Fe$_{4}$ZrP$_{2}$ (P4$_{2}$/mnm), (110) surface plane, top layer 2 Fe, then Fe$_{2}$P by DFT (r2SCAN) → E$_{vac}$ − E$_{F}$ 3.8 eV
Cd$_{8}$Sr$_{3}$Ge$_{4}$ (I4/mmm), (001) surface plane, top layer Cd, then 2 Cd by DFT (r2SCAN) → E$_{vac}$ − E$_{F}$ 3.5 eV
SrMg4Ag2 (P42/mnm), (211) surface, ending in Mg over MgAg by DFT (r2SCAN) → E$_{vac}$ − E$_{F}$ 3.5 eV
Ga$_{6}$Ta$_{10}$C (P$\bar{3}$1m), (10$\bar{1}$1) surface plane, top layer Ta, then TaGa by DFT (r2SCAN) → E$_{vac}$ − E$_{F}$ 3.9 eV
V$_{7}$S$_{8}$ (P$\bar{1}$), (110) surface plane, top layer 2 S, then V by DFT (r2SCAN) → E$_{vac}$ − E$_{F}$ 5.1 eV
Y3Ir2PdSn3 (P-62m), (10-10) surface, ending in half a plane of YPdSn over Sn by DFT (r2SCAN) → E$_{vac}$ − E$_{F}$ 3.8 eV
AlLa$_{2}$Sb$_{4}$ (P$\bar{4}$m2), (111) surface plane, top layer La, then Sb by r²SCAN+rVV10 → E$_{vac}$ − E$_{F}$ 3.7 eV
γ2-Zn$_{13}$Co, (001) surface plane, top layer a half-occupied layer of Zn, then Zn and 2 Zn by DFT (r2SCAN) → E$_{vac}$ − E$_{F}$ 4.2 eV